[DFT-r2SCAN] Cs3PrAc2O6 [C2/m]: distance to the next valence band = 0.01 eV
[r2SCAN+rVV10] C9H14Br2O2 [P-1]: distance to the next valence band = 0.00 eV
[r2SCAN+rVV10] Nb2CaTl2O7 [C2/m]: distance to the next valence band = 0.18 eV
[DFT-r2SCAN] ordered Mg0.25Zn0.75F2 [Cm]: distance to the next valence band = 0.18 eV
[r2SCAN+rVV10] C18H16N4Pt [C2/c]: distance to the next valence band = 0.18 eV
[r2SCAN+rVV10] LaRbTeBr2 [Cmcm]: distance to the next valence band = 0.00 eV
[r2SCAN+rVV10] ordered AgGa0.5Al0.5Se2 [I-4]: distance to the next valence band = 0.20 eV
[r2SCAN+rVV10] PbC2O4·2H2O [Pnma]: distance to the next valence band = 0.00 eV
[r2SCAN+rVV10] CuLaBaS3 [Pnma]: distance to the next valence band = 0.00 eV
[r2SCAN+rVV10] ZnLiK2Br5 [Cmc21]: distance to the next valence band = 0.00 eV
[r2SCAN+rVV10] C18H10Cl2 [P-1]: distance to the next valence band = 0.00 eV
[DFT-r2SCAN] Ba(AsF3)(AsF6)2 [P212121]: distance to the next valence band = 0.00 eV
[DFT-r2SCAN] RhAsP [P21]: distance to the next valence band = 0.00 eV
[DFT-r2SCAN] IrPSe [Pca21]: distance to the next valence band = 0.00 eV
[DFT-r2SCAN] In2MgF8 [C2/m]: distance to the next valence band = 0.04 eV
[r2SCAN+rVV10] HfAu3NaTe4 [P-43m]: distance to the next valence band = 0.00 eV